First-principles data

r2SCAN+rVV10 with HSE06 band edges predicts that the Mo (110)/ML GeS junction (remark: the sheet didn't stay whole; this method failed a lab check: a barrier's change between two contacts, against spectra) has an electron injection barrier of 1.034 eV and a hole injection barrier of 1.366 eV. r2SCAN+rVV10 predicts that ScSb (100) grown on B₆P (101̄1) (remark: this method failed a lab check: work of separation) has a work of separation per unit area of 1.46 J/m². r²SCAN predicts that amorphous Al0.6Zr0.4O1.46N0.16 on GaN (remark: a learned potential made the glass) has a ρ (insulator) of 4.093 g/cm³ and an ε_inf (insulator) of 3.715. r2SCAN+rVV10 with HSE06 band edges predicts that Ir₂Si (100)/BaTe (100) (remark: this method failed a lab check: a barrier's change between two metals on one substrate) has an electron injection barrier of 0.76 eV and a hole injection barrier of 1.28 eV. r2SCAN+rVV10 with HSE06 band edges gives GdTaO₄ (001) with an InGaP₂ (112) [zincblende (110)] overlayer (remark: 4f levels left out) a VBM of the film relative to the substrate of 3.55 eV and a CBM of the film relative to the substrate of -0.27 eV. r2SCAN+rVV10 with HSE06 band edges gives TiS₃ (001) with a Cu₂CdGeTe₄ (110) overlayer a VBM of the film relative to the substrate of 0.51 eV and a CBM of the film relative to the substrate of -0.05 eV. r²SCAN gives amorphous Y0.8Ta0.2O1.7 on Si3Ge (remark: a learned potential made the glass; this method failed its lab check) a ρ (insulator) of 5.761 g/cm³ and an ε_inf (insulator) of 3.906. r2SCAN+rVV10 gives Fm-3m TaN(100) on P63/mmc LaSeF(0001) a shortest nearest-neighbour distance across the interface of 2.68 angstrom and an interface dipole of -1.18 eV.